Calculated properties

Compound & Space group & Theory & Result & measured \\
\hline
Pb5SnSe6 & C2/m, No. 12 & r2SCAN+rVV10 shifted to the HSE06 gap & static index of refraction (electronic only) 4.37; clamped-ion dielectric permittivity ε(∞) 19.1; real refractive index (589 nm) 5.40; birefringence in the long-wavelength limit 0.003; birefringence value (Δn) at λ = 589 nm 0.179; direct-transition absorption onset at α = 1 × 10⁴ cm⁻¹ 0.64 eV & - \\
KAgTiF6 & P312 & r2SCAN shifted to the HSE06 gap & static index of refraction (electronic only) 1.50; clamped-ion dielectric permittivity ε(∞) 2.26; real refractive index (589 nm) 1.52; birefringence in the long-wavelength limit 0.035; birefringence value (Δn) at λ = 589 nm 0.040; νd 43 & - \\
RbUF5 & P21/c, No. 14 & r2SCAN+U shifted to the HSE06 gap & static index of refraction (electronic only) 1.55; clamped-ion dielectric permittivity ε(∞) 2.41; real refractive index (589 nm) 1.57; birefringence in the long-wavelength limit 0.038; birefringence value (Δn) at λ = 589 nm 0.038; νd 63 & RbUF5 (phase not stated): refractive index 1.512 (least principal value) \\
hodgkinsonite (Zn2MnSiO4(OH)2) & - & r2SCAN+U shifted to the HSE06 gap & static index of refraction (electronic only) 1.71; clamped-ion dielectric permittivity ε(∞) 2.94; real refractive index (589 nm) 1.74; birefringence in the long-wavelength limit 0.016; birefringence value (Δn) at λ = 589 nm 0.018; νd 43 & refractive index 1.741 (hodgkinsonite, monoclinic, at 589 nm), size of the birefringence 0.022 (hodgkinsonite, single crystal, at 589 nm) \\